NaNb$_{4}$C$_{3}$S$_{2}$ (space group P$\bar{3}$m1) by r2SCAN meta-GGA => formation energy -0.92 eV/atom
Zn$_{2}$OSe (space group I$\bar{4}$2d) by r2SCAN meta-GGA => bulk modulus 98 GPa
Ba$_{10}$RuO$_{11}$ (space group Immm) by r2SCAN meta-GGA => bulk modulus 80 GPa
ordered Rb$_{0.5}$Li$_{0.5}$O (space group C2/m) by r2SCAN meta-GGA => volume 14.2 Å³/atom